Relaxed structures from a DFT study of interstitial Cu at the 1/2⟨110⟩ 60° dislocation in Cu (Fm-3m)

They can include metastable forms and reference structures, such as a clean host or a free molecule. Learned potentials proposed many of the starting structures, and made any amorphous part.

The defect in the perfect supercell (Cu244), relaxed in PBEsol with the first 33 atoms held:
244
Lattice="19.6389 0 1.2598 10.9105 18.5157 1.2598 0 0 7.559" pbc="T T T"
Cu 6.546 6.172 1.26
Cu 8.001 8.229 1.26
Cu 8.728 6.172 2.52
Cu 5.819 8.229 2.52
Cu 10.183 8.229 2.52
Cu 16.002 10.287 2.52
Cu 20.366 10.287 2.52
Cu 17.457 12.344 2.52
Cu 18.912 14.401 2.52
Cu 6.546 6.172 3.78
Cu 8.001 8.229 3.78
Cu 22.548 10.287 3.78
Cu 19.639 12.344 3.78
Cu 8.728 6.172 5.039
Cu 5.819 8.229 5.039
Cu 10.183 8.229 5.039
Cu 16.002 10.287 5.039
Cu 20.366 10.287 5.039
Cu 17.457 12.344 5.039
Cu 18.912 14.401 5.039
Cu 6.546 6.172 6.299
Cu 8.001 8.229 6.299
Cu 22.548 10.287 6.299
Cu 19.639 12.344 6.299
Cu 8.728 6.172 7.559
Cu 5.819 8.229 7.559
Cu 10.183 8.229 7.559
Cu 16.002 10.287 7.559
Cu 20.366 10.287 7.559
Cu 17.457 12.344 7.559
Cu 18.912 14.401 7.559
Cu 22.548 10.287 8.819
Cu 19.639 12.344 8.819
Cu 6.558 0.002 1.257
Cu 10.889 0.002 1.261
Cu 3.672 2.066 1.254
Cu 8.009 2.063 1.255
Cu 12.342 2.068 1.254
Cu 5.108 4.12 1.26
Cu 9.458 4.12 1.257
Cu 13.816 4.131 1.263
Cu 10.907 6.177 1.259
Cu 15.267 6.207 1.257
Cu 12.364 8.228 1.259
Cu 9.46 10.272 1.264
Cu 13.823 10.288 1.257
Cu 10.923 12.32 1.262
Cu 12.385 14.381 1.254
Cu 16.561 2.272 1.378
Cu 11.156 18.432 1.374
Cu 8.718 0.002 2.515
Cu 13.074 0.01 2.505
Cu 18.907 2.05 2.464
Cu 1.468 2.055 2.49
Cu 5.845 2.061 2.513
Cu 10.173 2.066 2.513
Cu 14.479 2.074 2.539
Cu 2.913 4.114 2.514
Cu 7.284 4.119 2.518
Cu 11.632 4.126 2.515
Cu 20.368 4.116 2.506
Cu 4.364 6.172 2.518
Cu 13.087 6.185 2.519
Cu 17.455 6.208 2.514
Cu 21.823 6.174 2.516
Cu 14.541 8.245 2.518
Cu 18.911 8.246 2.521
Cu 23.275 8.229 2.52
Cu 7.277 10.276 2.526
Cu 11.646 10.27 2.517
Cu 24.73 10.273 2.525
Cu 8.744 12.313 2.541
Cu 13.106 12.332 2.514
Cu 21.809 12.34 2.525
Cu 26.186 12.305 2.531
Cu 10.202 14.383 2.505
Cu 14.562 14.396 2.516
Cu 23.241 14.39 2.532
Cu 11.678 16.401 2.537
Cu 16.016 16.457 2.518
Cu 20.353 16.457 2.525
Cu 29.082 16.485 2.459
Cu 26.226 18.513 2.458
Cu 15.961 4.218 2.57
Cu 27.669 14.317 2.57
Cu 24.644 16.46 2.57
Cu 13.199 18.51 2.566
Cu 15.235 0.018 3.745
Cu 6.564 0.001 3.782
Cu 10.871 0.006 3.766
Cu 3.677 2.057 3.756
Cu 8.01 2.061 3.777
Cu 12.328 2.075 3.773
Cu 16.702 2.098 3.812
Cu 5.108 4.118 3.772
Cu 9.459 4.119 3.778
Cu 13.793 4.149 3.787
Cu 18.179 4.127 3.75
Cu 10.908 6.175 3.78
Cu 15.255 6.218 3.792
Cu 19.638 6.174 3.776
Cu 12.364 8.229 3.78
Cu 21.094 8.229 3.779
Cu 16.725 8.251 3.774
Cu 9.463 10.268 3.784
Cu 13.822 10.29 3.778
Cu 18.184 10.297 3.779
Cu 10.933 12.302 3.766
Cu 15.28 12.343 3.779
Cu 24.003 12.345 3.78
Cu 12.397 14.371 3.772
Cu 16.734 14.399 3.78
Cu 21.084 14.4 3.786
Cu 25.46 14.403 3.777
Cu 13.863 16.444 3.785
Cu 26.905 16.444 3.822
Cu 18.182 16.457 3.78
Cu 22.516 16.462 3.801
Cu 10.958 18.502 3.813
Cu 15.322 18.513 3.791
Cu 28.34 18.468 3.875
Cu 17.49 0.052 4.94
Cu 4.393 0.002 5.036
Cu 8.723 0.001 5.041
Cu 12.994 0.009 4.992
Cu 1.551 2.061 4.986
Cu 5.84 2.062 5.032
Cu 10.175 2.061 5.04
Cu 14.514 2.119 5.021
Cu 18.925 2.077 4.995
Cu 2.951 4.13 5.027
Cu 7.284 4.119 5.036
Cu 11.629 4.123 5.043
Cu 20.369 4.117 5.041
Cu 4.378 6.181 5.035
Cu 13.082 6.187 5.045
Cu 17.444 6.208 5.017
Cu 21.823 6.174 5.038
Cu 14.539 8.249 5.041
Cu 18.909 8.246 5.033
Cu 23.277 8.231 5.037
Cu 7.276 10.276 5.037
Cu 11.645 10.273 5.041
Cu 24.731 10.289 5.04
Cu 8.735 12.313 5.044
Cu 13.101 12.334 5.04
Cu 21.823 12.345 5.04
Cu 26.188 12.346 5.042
Cu 10.229 14.302 4.989
Cu 14.56 14.393 5.043
Cu 23.278 14.404 5.043
Cu 11.712 16.446 5.019
Cu 29.128 16.423 5.006
Cu 16.019 16.453 5.045
Cu 20.348 16.458 5.044
Cu 15.988 4.137 5.053
Cu 27.65 14.394 5.067
Cu 24.724 16.465 5.067
Cu 13.119 18.509 5.053
Cu 15.037 0.087 6.185
Cu 18.159 4.206 6.247
Cu 9.628 16.249 6.181
Cu 2.236 0.004 6.286
Cu 6.558 0.002 6.298
Cu 10.884 0 6.301
Cu 3.678 2.067 6.289
Cu 8.007 2.062 6.297
Cu 12.353 2.061 6.295
Cu 5.114 4.122 6.295
Cu 9.456 4.119 6.298
Cu 13.806 4.138 6.304
Cu 10.906 6.176 6.301
Cu 15.266 6.2 6.296
Cu 19.641 6.218 6.287
Cu 12.363 8.23 6.302
Cu 16.727 8.247 6.294
Cu 21.098 8.246 6.294
Cu 9.459 10.271 6.302
Cu 13.822 10.29 6.3
Cu 18.184 10.296 6.298
Cu 10.922 12.313 6.301
Cu 15.28 12.341 6.299
Cu 24.003 12.345 6.302
Cu 12.375 14.388 6.295
Cu 16.735 14.398 6.301
Cu 21.084 14.399 6.298
Cu 25.461 14.405 6.312
Cu 13.849 16.451 6.304
Cu 18.183 16.456 6.303
Cu 22.521 16.453 6.303
Cu 19.604 0.009 6.361
Cu 16.749 2.035 6.359
Cu 26.925 16.472 6.354
Cu 19.165 2.409 7.407
Cu 1.516 2.076 7.543
Cu 15.988 4.171 7.545
Cu 17.454 6.213 7.55
Cu 4.397 0.004 7.555
Cu 8.724 0.001 7.559
Cu 13.045 0.001 7.571
Cu 5.839 2.063 7.555
Cu 10.179 2.062 7.554
Cu 14.516 2.084 7.558
Cu 2.948 4.132 7.56
Cu 7.283 4.119 7.558
Cu 11.634 4.122 7.558
Cu 20.482 4.279 7.554
Cu 4.378 6.181 7.561
Cu 13.087 6.181 7.561
Cu 21.867 6.237 7.556
Cu 14.543 8.242 7.557
Cu 18.912 8.253 7.557
Cu 23.29 8.25 7.558
Cu 7.275 10.27 7.561
Cu 11.643 10.277 7.561
Cu 24.735 10.281 7.556
Cu 8.735 12.308 7.567
Cu 13.101 12.338 7.556
Cu 21.809 12.339 7.556
Cu 26.187 12.311 7.556
Cu 10.202 14.349 7.572
Cu 27.648 14.345 7.574
Cu 14.557 14.397 7.559
Cu 23.243 14.388 7.556
Cu 11.676 16.436 7.559
Cu 24.676 16.444 7.573
Cu 16.013 16.456 7.562
Cu 20.353 16.456 7.562
Cu 17.966 0.74 8.119
Cu 27.871 17.79 8.259
Cu 18.183 4.176 8.802
Cu 19.642 6.213 8.821
Cu 16.728 8.249 8.816
Cu 21.097 8.244 8.821
Cu 18.184 10.297 8.819
Cu 15.281 12.342 8.817
Cu 23.965 12.29 8.822
Cu 25.351 14.247 8.823
Cu 16.736 14.399 8.819
Cu 21.079 14.397 8.821
Cu 13.838 16.458 8.822
Cu 18.185 16.457 8.82
Cu 22.514 16.452 8.828
Cu 26.67 16.117 8.965

The defect in the perfect supercell (Cu244), relaxed in PBEsol with the first 24 atoms held:
244
Lattice="19.6389 0 1.2598 10.9105 18.5157 1.2598 0 0 7.559" pbc="T T T"
Cu 8.001 2.057 1.26
Cu 9.456 4.115 1.26
Cu 7.274 4.115 2.52
Cu 4.364 6.172 2.52
Cu 18.912 8.229 2.52
Cu 8.001 2.057 3.78
Cu 9.456 4.115 3.78
Cu 16.729 8.229 3.78
Cu 21.094 8.229 3.78
Cu 18.184 10.287 3.78
Cu 7.274 4.115 5.039
Cu 4.364 6.172 5.039
Cu 18.912 8.229 5.039
Cu 8.001 2.057 6.299
Cu 9.456 4.115 6.299
Cu 16.729 8.229 6.299
Cu 21.094 8.229 6.299
Cu 18.184 10.287 6.299
Cu 7.274 4.115 7.559
Cu 4.364 6.172 7.559
Cu 18.912 8.229 7.559
Cu 16.729 8.229 8.819
Cu 21.094 8.229 8.819
Cu 18.184 10.287 8.819
Cu 2.237 0.013 1.247
Cu 16.711 2.107 1.248
Cu 6.559 0.002 1.258
Cu 10.9 -0.001 1.257
Cu 15.238 0.018 1.261
Cu 3.669 2.069 1.263
Cu 12.357 2.054 1.261
Cu 5.102 4.117 1.263
Cu 13.814 4.115 1.264
Cu 6.546 6.163 1.261
Cu 10.911 6.158 1.264
Cu 15.271 6.179 1.26
Cu 8.001 8.201 1.264
Cu 12.369 8.209 1.264
Cu 9.459 10.238 1.27
Cu 13.824 10.273 1.258
Cu 10.924 12.281 1.275
Cu 12.396 14.371 1.262
Cu 4.392 0.004 2.517
Cu 8.729 0.001 2.517
Cu 13.065 0.002 2.515
Cu 1.452 2.052 2.507
Cu 5.829 2.059 2.522
Cu 10.178 2.058 2.518
Cu 14.54 2.066 2.525
Cu 18.904 2.112 2.506
Cu 2.909 4.113 2.518
Cu 11.635 4.108 2.521
Cu 15.992 4.143 2.519
Cu 20.364 4.146 2.523
Cu 8.728 6.16 2.523
Cu 13.093 6.162 2.521
Cu 17.454 6.187 2.518
Cu 21.816 6.176 2.523
Cu 5.815 8.208 2.526
Cu 10.187 8.202 2.527
Cu 14.55 8.225 2.518
Cu 23.261 8.207 2.521
Cu 7.271 10.236 2.534
Cu 24.683 10.217 2.524
Cu 11.646 10.252 2.524
Cu 16.006 10.281 2.519
Cu 20.356 10.281 2.521
Cu 26.068 12.175 2.526
Cu 13.106 12.316 2.516
Cu 17.454 12.339 2.522
Cu 21.796 12.333 2.525
Cu 10.163 14.419 2.461
Cu 14.558 14.395 2.525
Cu 18.905 14.396 2.523
Cu 23.233 14.387 2.531
Cu 24.677 16.45 2.533
Cu 16.027 16.458 2.519
Cu 20.354 16.455 2.522
Cu 17.287 0.207 2.639
Cu 8.753 12.246 2.574
Cu 11.874 16.369 2.635
Cu 27.387 14.043 2.674
Cu 29.588 17.178 3.079
Cu 26.949 16.445 3.719
Cu 6.565 -0.001 3.775
Cu 10.894 0.003 3.775
Cu 15.203 0.008 3.8
Cu 3.635 2.053 3.776
Cu 12.355 2.059 3.777
Cu 16.685 2.154 3.831
Cu 5.088 4.111 3.779
Cu 13.814 4.119 3.781
Cu 18.179 4.144 3.776
Cu 6.544 6.163 3.782
Cu 10.913 6.155 3.783
Cu 15.269 6.183 3.779
Cu 19.637 6.182 3.782
Cu 8.003 8.208 3.788
Cu 12.373 8.202 3.779
Cu 9.469 10.243 3.804
Cu 13.83 10.267 3.775
Cu 22.53 10.276 3.785
Cu 10.924 12.316 3.767
Cu 15.281 12.334 3.777
Cu 19.627 12.338 3.784
Cu 23.96 12.324 3.793
Cu 12.398 14.336 3.798
Cu 16.736 14.397 3.78
Cu 21.071 14.394 3.787
Cu 25.362 14.393 3.834
Cu 13.918 16.447 3.828
Cu 18.189 16.456 3.779
Cu 22.52 16.453 3.783
Cu 0.008 0.013 4.999
Cu 8.73 0 5.039
Cu 13.051 0.009 5.034
Cu 1.453 2.054 5.042
Cu 5.829 2.057 5.033
Cu 10.179 2.057 5.039
Cu 14.517 2.083 5.048
Cu 18.902 2.062 5.013
Cu 2.909 4.113 5.039
Cu 11.636 4.106 5.041
Cu 20.363 4.111 5.037
Cu 8.729 6.159 5.042
Cu 13.092 6.163 5.043
Cu 17.45 6.189 5.036
Cu 21.82 6.169 5.039
Cu 5.819 8.226 5.041
Cu 10.19 8.197 5.047
Cu 14.548 8.226 5.04
Cu 23.274 8.226 5.042
Cu 11.657 10.233 5.028
Cu 7.274 10.28 5.045
Cu 16.004 10.282 5.04
Cu 20.36 10.283 5.043
Cu 24.727 10.281 5.042
Cu 13.118 12.306 5.033
Cu 17.451 12.339 5.042
Cu 21.803 12.338 5.048
Cu 26.182 12.338 5.038
Cu 10.21 14.356 5.009
Cu 14.583 14.381 5.047
Cu 18.901 14.396 5.043
Cu 20.348 16.456 5.037
Cu 24.705 16.46 5.026
Cu 13.099 18.508 5.013
Cu 30.537 18.499 4.985
Cu 17.424 0.032 5.073
Cu 15.981 4.154 5.054
Cu 8.734 12.326 5.07
Cu 23.235 14.398 5.064
Cu 27.627 14.377 5.085
Cu 11.678 16.437 5.075
Cu 29.062 16.403 5.14
Cu 16.041 16.452 5.054
Cu 6.56 0 6.295
Cu 15.236 0.054 6.282
Cu 3.671 2.067 6.288
Cu 12.352 2.055 6.304
Cu 16.712 2.073 6.315
Cu 5.103 4.118 6.295
Cu 13.808 4.121 6.307
Cu 18.17 4.144 6.279
Cu 6.546 6.166 6.299
Cu 10.913 6.154 6.303
Cu 15.267 6.186 6.303
Cu 19.636 6.182 6.293
Cu 8.001 8.208 6.299
Cu 12.371 8.205 6.303
Cu 9.458 10.244 6.306
Cu 13.824 10.27 6.301
Cu 22.546 10.285 6.302
Cu 10.951 12.233 6.25
Cu 15.279 12.331 6.304
Cu 19.626 12.339 6.303
Cu 23.999 12.341 6.305
Cu 12.433 14.381 6.28
Cu 16.738 14.392 6.307
Cu 21.066 14.396 6.307
Cu 25.445 14.399 6.329
Cu 13.838 16.447 6.315
Cu 18.194 16.455 6.304
Cu 22.502 16.458 6.288
Cu 26.866 16.468 6.267
Cu 15.306 18.511 6.279
Cu 0.241 0.337 7.416
Cu 10.351 14.18 7.442
Cu 18.883 2.139 7.51
Cu 20.365 4.153 7.548
Cu 24.625 16.459 7.513
Cu 29.122 16.503 7.464
Cu 13.179 18.513 7.51
Cu 4.398 0.005 7.551
Cu 8.727 0 7.559
Cu 5.834 2.061 7.557
Cu 10.177 2.057 7.559
Cu 14.529 2.072 7.566
Cu 1.561 2.209 7.555
Cu 11.634 4.107 7.563
Cu 15.991 4.136 7.558
Cu 2.947 4.167 7.557
Cu 8.729 6.16 7.56
Cu 13.091 6.164 7.564
Cu 17.453 6.186 7.555
Cu 21.822 6.185 7.554
Cu 5.816 8.21 7.559
Cu 10.186 8.2 7.564
Cu 14.548 8.227 7.561
Cu 23.276 8.229 7.559
Cu 7.27 10.241 7.558
Cu 11.646 10.245 7.563
Cu 16.004 10.28 7.56
Cu 20.36 10.282 7.558
Cu 24.727 10.281 7.564
Cu 8.73 12.276 7.577
Cu 13.095 12.323 7.556
Cu 17.452 12.338 7.563
Cu 21.802 12.336 7.56
Cu 26.182 12.338 7.574
Cu 14.569 14.388 7.566
Cu 18.902 14.395 7.566
Cu 23.24 14.389 7.566
Cu 27.645 14.404 7.614
Cu 11.596 16.458 7.622
Cu 16.022 16.456 7.559
Cu 20.354 16.455 7.563
Cu 21.807 18.514 7.561
Cu 26.668 16.539 8.706
Cu 18.178 4.15 8.811
Cu 19.637 6.188 8.817
Cu 22.53 10.276 8.819
Cu 15.276 12.335 8.82
Cu 19.628 12.338 8.821
Cu 23.962 12.323 8.819
Cu 16.732 14.396 8.825
Cu 21.072 14.393 8.824
Cu 25.396 14.377 8.836
Cu 13.867 16.456 8.809
Cu 18.188 16.456 8.82
Cu 22.515 16.451 8.823
Cu 23.986 18.51 8.816
Cu 28.381 18.486 8.881
Cu 28.585 15.711 9.518
